{"formula": "Bi2O3 (bismuth sesquioxide)", "sg": "#14", "case": "nitrogen-for-oxygen substitution (NO), on the 4e position, fractional coordinates 0.22, 0.05, 0.34", "xc": "r2SCAN with HSE06 band edges", "remark": "further charges may be stable", "trap level E_t − E_v (3+/-) [eV]": 1.07, "trap depth E_c − E_t (3+/-) [eV]": 2.27}
{"formula": "β-Si3N4", "sg": "P63/m", "case": "Si on N's site next to Si on N's site", "xc": "PBE0", "remark": "Si_N–Si_N(-4) may not be converged; some electrons of Si_N–Si_N(-4) may be the host's own", "trap level E_t − E_v (2-/4-) [eV]": 5.87}